Simulation summary

crystal & space group & method & result \\
\hline
monoclinic C5H3NOS & P2_1/c, No. 14 & HSE & computed least direct gap 3.59 eV; computed band gap with spin-orbit coupling 3.55 eV \\
superhydrous phase B (Mg10Si3O14(OH)4) & Pnnm, No. 58 & HSE & computed least direct gap 7.12 eV; computed band gap with spin-orbit coupling 7.12 eV \\
monoclinic C12H8FeMoN2O4 & P2_1/m, No. 11 & r2SCAN+rVV10 & computed least direct gap 0.62 eV \\
monoclinic CsPuCl5 & C2/c, No. 15 & HSE & computed least direct gap 2.52 eV \\
monoclinic C6O10N10F2 & P2_1/c, No. 14 & HSE & computed least direct gap 3.91 eV; computed band gap with spin-orbit coupling 3.91 eV \\
tetragonal Cu2ZrSb2O4Se2 & I4/mmm, No. 139 & HSE & computed least direct gap 1.13 eV; computed band gap with spin-orbit coupling 0.41 eV; computed least direct gap with spin-orbit coupling 1.00 eV \\
trigonal CaBePH & P3m1, No. 156 & HSE & computed least direct gap 3.06 eV; computed band gap with spin-orbit coupling 1.81 eV \\
triclinic CaCuHg2F8 & P-1, No. 2 & HSE & computed least direct gap 4.20 eV; computed band gap with spin-orbit coupling 4.01 eV \\